Calculated properties

[a dielectric-dependent hybrid + SOC] interface of β-Ga2O3 with β-Al0.75In0.5Ga0.75O3 on β-Ga2O3(010): electron barrier from the first layer into the second = -0.0275 eV, theoretical first layer's gap = 5.04 eV, theoretical second layer's gap = 4.96 eV
[HSE06 + SOC] interface of GaP0.25As0.75 with AlAs on AlAs(001): electron barrier from the first layer into the second = -0.0104 eV, hole barrier from the first layer into the second = 0.535 eV, theoretical first layer's gap = 1.47 eV, theoretical second layer's gap = 1.99 eV
[HSE06 + SOC] interface of Ga0.5In0.5As with InP0.75As0.25 on InP(001): electron barrier from the first layer into the second = 0.177 eV, hole barrier from the first layer into the second = 0.265 eV, theoretical first layer's gap = 0.652 eV, theoretical second layer's gap = 1.09 eV
[HSE06 + SOC] Zn0.4375Cd0.5625Se/Zn0.6875Cd0.3125Se on InP(001): electron barrier from the first layer into the second = 0.191 eV, hole barrier from the first layer into the second = -0.0528 eV, theoretical first layer's gap = 1.68 eV, theoretical second layer's gap = 1.82 eV